- B3NO6 in P1, triclinic: derived from G0W0 from HSE06 one-shot GW bandgap correction ΔEg on top of HSE06 3.00 eV
- aluminum(III) oxide in P6_1, hexagonal: DFT (r2SCAN) mass per unit volume 2.82 g cm⁻³, energy above the convex hull of competing phases 123 meV/atom, cohesive energy 6.33 eV/atom; vs lab value: Al2O3 (phase not stated): density 4 g/cm³ (300 K), cohesive energy 730 kcal/mol
- ZnIn2SnSb4 in I-4, tetragonal: r²SCAN+rVV10 mass per unit volume 5.69 g cm⁻³, energy above the convex hull of competing phases 4 meV/atom, cohesive energy 2.84 eV/atom
- Ta3Ir3Bi2 in Amm2: r²SCAN+rVV10 magnetization M 0.0 μB/atom
- Na2MgMoO4 in Pmn2_1, orthorhombic: DFT (r2SCAN) shear modulus G 39 GPa, Young's modulus E 102 GPa
- NiZnP in Pnma: r²SCAN+rVV10 E_f -0.3 eV/atom
- (100)-oriented CoZn surface in P4/mmm, tetragonal: DFT (r2SCAN) surface energy per unit area 1.7 J m⁻²
- PtSi2O6 in P-1, triclinic: r²SCAN+rVV10 computed band-gap energy 2.1 eV
- SrRh2Se4 in Pnma, orthorhombic: DFT (r2SCAN) E_f -1.0 eV/atom
- Y3Rh2Sb3 in I4/mmm, tetragonal: DFT (r2SCAN) shear modulus G 40 GPa, Young's modulus E 102 GPa
- AgFeO(SeO3) in Pbca, orthorhombic: r²SCAN+U+rVV10 E_f -1.0 eV/atom
- (01-15)-oriented ScNi4Al3 surface in R-3m, rhombohedral, spin-unpolarized: DFT (r2SCAN) surface energy per unit area 1.8 J m⁻²